formula & symmetry & system & theory & N(E) within ~0.4 eV of E$_F$ [states/eV per atom] \\
\hline
Al$_2$Ga$_4$N$_3$As$_3$ & P3m1, No. 156 & - & DFT (LDA) & 0.088 \\
MoB2 & P63/mmc & at 4 GPa & PW91 & 0.292 \\